Simulation summary

According to DFT-PBEsol, the Rh-Pt-Cu compound RhPt₄Cu₇ [P3̄m1] has a formation energy from the elements of -0.1 eV/atom.

According to DFT-r2SCAN, Hf₄In₂BN [P3̄m1] has a formation energy from the elements of -0.8 eV/atom.